{"formula": "Na2YAgI5Br", "sg": "P1", "xc": "hybrid DFT (HSE06)", "remark": "without LO-TO splitting", "top zone-centre optical mode [cm-1]": 188}
{"formula": "tetragonal LaIn₂O₄I", "sg": "P4/mmm", "xc": "AM05", "remark": "without LO-TO splitting", "top zone-centre optical mode [cm-1]": 507}
{"formula": "tetragonal MnBeZn₂O₄", "sg": "I4̄2m", "case": "-2.4% uniaxial strain parallel to [110]", "xc": "DFT (r2SCAN)", "remark": "without LO-TO splitting", "top zone-centre optical mode [cm-1]": 675}
{"formula": "orthorhombic ordered NbAs₀.₂₅P₀.₇₅", "sg": "Pmm2", "case": "(001)-plane biaxial strain: -4.5%, cell clamped out of plane", "xc": "hybrid DFT (HSE06)", "remark": "without LO-TO splitting", "top zone-centre optical mode [cm-1]": 441}
{"formula": "Ta8Al", "sg": "I4/mmm", "case": "+1% biaxial strain in the (001) plane, other dimensions held", "xc": "PET-OMAD-S (machine-learned potential)", "remark": "without LO-TO splitting", "top zone-centre optical mode [cm-1]": 299}
{"formula": "rhombohedral MgSnCu₃Ag", "sg": "R3m", "xc": "PET-OMAD-S (machine-learned potential)", "remark": "without LO-TO splitting", "top zone-centre optical mode [cm-1]": 292}
{"formula": "TiTa7", "sg": "P4/mmm", "xc": "DFT (PBEsol)", "remark": "without LO-TO splitting", "top zone-centre optical mode [cm-1]": 211}
{"formula": "hexagonal CuCdAs", "sg": "P6₃mc", "case": "in the CuZnAs lattice", "xc": "hybrid DFT (HSE06)", "remark": "without LO-TO splitting", "top zone-centre optical mode [cm-1]": 244}
{"formula": "trigonal Ag₂SnF₆", "sg": "P3̄1m", "xc": "DFT (PBEsol)", "remark": "without LO-TO splitting", "top zone-centre optical mode [cm-1]": 528}
{"formula": "triclinic MgZn₂In₂Se₆", "sg": "P1", "case": "+2% biaxial strain parallel to (100)", "xc": "DFT (r2SCAN)", "remark": "without LO-TO splitting", "top zone-centre optical mode [cm-1]": 306}
{"formula": "trigonal Ga₂AlN₃", "sg": "P3m1", "case": "+1.5% uniaxial strain parallel to [0001]", "xc": "DFT (r2SCAN)", "remark": "without LO-TO splitting", "top zone-centre optical mode [cm-1]": 750}
{"formula": "tetragonal Cs₂SeCl₄Br₂", "sg": "I4/mmm", "xc": "hybrid DFT (HSE06)", "remark": "without LO-TO splitting", "top zone-centre optical mode [cm-1]": 272}
{"formula": "rhombohedral Nb₂Ti₃Ir", "sg": "R3̄m", "case": "in the Zr₂Ti₃Ir lattice", "xc": "SevenNet-0 (machine-learned potential)", "remark": "without LO-TO splitting", "top zone-centre optical mode [cm-1]": 252}
{"formula": "monoclinic ZnCd₂C₃N₆", "sg": "C2/m", "case": "at p = 16 GPa", "xc": "N12", "remark": "without LO-TO splitting", "top zone-centre optical mode [cm-1]": 2244}
{"formula": "trigonal SrIr₂O₆", "sg": "P3̄1m", "xc": "SevenNet-0 (machine-learned potential)", "remark": "without LO-TO splitting", "top zone-centre optical mode [cm-1]": 558}
{"formula": "A15 Ta₃Au", "case": "+0.5% biaxial strain parallel to (001)", "xc": "EAM (force field)", "remark": "without LO-TO splitting", "top zone-centre optical mode [cm-1]": 199}
{"formula": "monoclinic SnPbSi₂CGe₃", "sg": "Cm", "xc": "DFT (PBEsol)", "remark": "without LO-TO splitting", "top zone-centre optical mode [cm-1]": 664}
{"formula": "trigonal SrZrSeO₆", "sg": "P312", "xc": "DFT (r2SCAN)", "remark": "without LO-TO splitting", "top zone-centre optical mode [cm-1]": 693}
{"formula": "triclinic BaBTe₃", "sg": "P1", "xc": "DFT (PBEsol)", "remark": "without LO-TO splitting", "top zone-centre optical mode [cm-1]": 711}
{"formula": "orthorhombic ordered In₀.₅Al₀.₅P", "sg": "Pmn2₁", "xc": "DFT (PBEsol)", "remark": "without LO-TO splitting", "top zone-centre optical mode [cm-1]": 426}
{"formula": "CuInSSe", "sg": "I212121", "case": "-0.75% uniaxial strain along [001]", "xc": "CHGNet 0.3.0 (machine-learned potential)", "remark": "without LO-TO splitting", "top zone-centre optical mode [cm-1]": 226}
{"formula": "CuAg3", "sg": "Pm-3m", "xc": "DFT (PBEsol)", "remark": "without LO-TO splitting", "top zone-centre optical mode [cm-1]": 193}
{"formula": "Mn₂AlB₂ MAB phase", "sg": "Cmmm", "case": "-1% uniaxial strain parallel to [100]", "xc": "DFT (r2SCAN)", "remark": "without LO-TO splitting", "top zone-centre optical mode [cm-1]": 929}
{"formula": "cubic LaCu₄In", "sg": "F4̄3m", "xc": "DFT (r2SCAN)", "remark": "without LO-TO splitting", "top zone-centre optical mode [cm-1]": 215}